Simulation summary

According to r2SCAN+rVV10, an unsupported 6-cation-layer slab model of the rutile (P42/mnm) TiO2 (110) surface (2×1 cell, bare, doped with 2 Y for Ti and 1 O vacancy per 38 Å² cell, dopants in the second cation layer) (remark: not checked against measurements; the k-mesh can miss a band edge) has a depth of the valence band maximum below the vacuum level of the face near the dopants of 7.93 eV, an ionisation potential of the surface furthest from the dopants of 7.69 eV, an E_EA at the dopant-side face of 5.52 eV, a far-side electron affinity of 5.28 eV and a computed energy band gap (counting any surface states) of 2.4 eV.